DFT results

r²SCAN+rVV10 gives amorphous Ge34Te44Se22 (remark: a learned potential made the glass) a density ρ of 5.030 g/cm3, an elastic modulus (E) of 21.1 GPa, a mean coordination number of 2.71, an average distance between bonded atoms of 2.568 Å and a formation energy per atom of -0.0329 eV atom⁻¹.
r²SCAN with HSE06's shift gives amorphous Si69Al31 oxynitride with 19% N (remark: a learned potential made the glass) a calculated Tauc optical gap of 5.79 eV and an index of refraction (n) for 633 nm light of 1.624.
r²SCAN with HSE06's shift gives amorphous Si<sub>17</sub>Te<sub>50</sub>S<sub>33</sub> (remark: a learned potential made the glass) an index of refraction (n) for 1550 nm light of 3.379.
DFT (r2SCAN) predicts that amorphous Fe<sub>65</sub>P<sub>20</sub>Co<sub>15</sub> (remark: a learned potential made the glass) has a density ρ of 7.293 g/cm3, a mean coordination number of 12.2, an average distance between bonded atoms of 2.553 Å and a formation energy per atom of -0.122 eV atom⁻¹.
r²SCAN+rVV10 gives amorphous 82.4TiO<sub>2</sub>–11.2Bi<sub>2</sub>O<sub>3</sub>–6.5La<sub>2</sub>O<sub>3</sub> (mol%) (remark: a learned potential made the glass) a density ρ of 5.458 g/cm3, an elastic modulus (E) of 99.3 GPa, an average cation coordination number of 5.97, an average distance between bonded atoms of 2.111 Å and a formation energy per atom of -3.07 eV atom⁻¹.
r²SCAN+rVV10 predicts that amorphous 53.8La<sub>2</sub>O<sub>3</sub>–46.2ZrO<sub>2</sub> (mol%) (remark: a learned potential made the glass) has a density ρ of 6.004 g/cm3, an elastic modulus (E) of 86.9 GPa, an average cation coordination number of 6.52, an average distance between bonded atoms of 2.377 Å and a formation energy per atom of -3.70 eV atom⁻¹.
r²SCAN+rVV10 gives amorphous Ge<sub>40</sub>Se<sub>32</sub>S<sub>28</sub> (remark: a learned potential made the glass) a density ρ of 3.879 g/cm3, an elastic modulus (E) of 23.4 GPa, a mean coordination number of 2.77, an average distance between bonded atoms of 2.347 Å and a formation energy per atom of -0.206 eV atom⁻¹.
r²SCAN with HSE06's shift gives amorphous As<sub>41</sub>Ge<sub>29</sub>Te<sub>30</sub> (remark: a learned potential made the glass; this method failed a lab check: Tauc gap, between like materials) a calculated Tauc optical gap of 0.549 eV.
r²SCAN with HSE06's shift gives amorphous 43.9Bi<sub>2</sub>O<sub>3</sub>–56.1PbO (mol%) (remark: a learned potential made the glass) a calculated Tauc optical gap of 2.81 eV and an index of refraction (n) for 633 nm light of 2.415.
r²SCAN with HSE06's shift predicts that amorphous Ti55La45 oxide (remark: a learned potential made the glass) has a calculated Tauc optical gap of 4.45 eV and an index of refraction (n) for 633 nm light of 2.187.
DFT (r2SCAN) gives amorphous Si<sub>0.95</sub>Mg<sub>0.05</sub>O<sub>1.517</sub>N<sub>0.289</sub> (remark: a learned potential made the glass) a dielectric constant κ (static) of 4.72.
r²SCAN with HSE06's shift predicts that amorphous Si79B21 oxynitride with 40% N (remark: a learned potential made the glass) has a calculated Tauc optical gap of 4.90 eV and an index of refraction (n) for 633 nm light of 1.705.
DFT (r2SCAN) gives amorphous 62Ta<sub>2</sub>O<sub>5</sub>–38La<sub>2</sub>O<sub>3</sub> (mol%) (remark: a learned potential made the glass) a dielectric constant κ (static) of 22.3.
DFT (r2SCAN) gives amorphous 35.7La<sub>2</sub>O<sub>3</sub>–57.1HfO<sub>2</sub>–7.1Bi<sub>2</sub>O<sub>3</sub> (mol%) (remark: a learned potential made the glass) a dielectric constant κ (static) of 22.6.
r²SCAN with HSE06's shift gives amorphous As7Ge7Te63S23 (remark: a learned potential made the glass) an index of refraction (n) for 1550 nm light of 4.176.
r²SCAN with HSE06's shift gives amorphous 78.8ZnO–21.2Ga<sub>2</sub>O<sub>3</sub> (mol%) (remark: a learned potential made the glass) an index of refraction (n) for 633 nm light of 1.989.